Compound & Space group & Theory & Interband imaginary permittivity ε″ at 3 eV & Interband imaginary permittivity ε″ at 5 eV \\
\hline
SnAu8Pd2 & C2/m & r2SCAN & 9.1 & 5.7 \\